Simulation summary

Crystal & Case & Theory & Remark & Result \\
\hline
complexation equilibrium [Ba(H$_2$O)$_9$]²⁺ + C$_5$H$_7$O$_2$⁻ ⇌ [Ba(C$_5$H$_7$O$_2$)(H$_2$O)$_7$]⁺ + 2 H$_2$O in water & ligand, in any protonation state: acetylacetonate & ωB97M-V/C-PCM//B3LYP-D4 with no outer waters & the same calculation in ωB97M-V/SMD missed its lab check & log10 of the stability constant at 25 °C 7.3 \\
aqueous-phase reaction [Cd(C$_2$H$_7$NO)(H$_2$O)$_4$]²⁺ + C$_2$H$_7$NO → [Cd(C$_2$H$_7$NO)$_2$(H$_2$O)$_2$]²⁺ + 2 H$_2$O & ligand, in any protonation state: ethanolamine & ωB97M-V/SMD//B3LYP-D4 with 12 explicit outer waters plus a DLPNO-CCSD(T) correction found without them & the same calculation in ωB97M-V/SMD missed its lab check; the method's mean absolute error on like measurements is 2.3 log units & log10 of the stability constant at 25 °C 3.7 \\
formation of [Sn(NO$_3$)$_2$(H$_2$O)$_2$] from [Sn(NO$_3$)(H$_2$O)$_3$]⁺ and NO$_3$⁻ in aqueous solution with loss of H$_2$O & ligand, in any protonation state: nitrate & ωB97M-V/SMD//B3LYP-D4 with 12 explicit outer waters & this method missed its lab check; the method's mean absolute error on like measurements is 2.5 log units & log10 of the stability constant at 25 °C -3.5; Δ$_r$G⦵(25 °C) 20.2 kJ/mol \\
reaction [Ce(H$_3$SiO$_4$)(H$_2$O)$_7$]²⁺ + H$_3$SiO$_4$⁻ ⇌ [Ce(H$_3$SiO$_4$)$_2$(H$_2$O)$_6$]⁺ + H$_2$O in aqueous solution & ligand, in any protonation state: silicate & PBE0-D3(BJ)/SMD//B3LYP-D4 with no outer waters & the same calculation in ωB97M-V/SMD missed its lab check; the method's mean absolute error on like measurements is 10.0 log units & log10 of the stability constant at 25 °C 10.2 \\
aqueous equilibrium [Pt(SO4)(H2O)3] + SO4²⁻ ⇌ [Pt(SO4)2(H2O)2]²⁻ + H2O & ligand, in any protonation state: sulfate & PBE0-D3(BJ)/SMD//B3LYP-D4 with no outer waters & the same calculation in ωB97M-V/SMD missed its lab check; the method's mean absolute error on like measurements is 10.0 log units & log10 of the stability constant at 25 °C 11.4 \\
the aqueous equilibrium [Mn(H3SiO4)(H2O)5]⁺ + H3SiO4⁻ ⇌ [Mn(H3SiO4)2(H2O)4] + H2O & ligand, in any protonation state: silicate & r2SCAN-D4/SMD//B3LYP-D4 with 12 explicit outer waters & the same calculation in ωB97M-V/SMD missed its lab check; the method's mean absolute error on like measurements is 2.9 log units & log10 of the stability constant at 25 °C 1.1 \\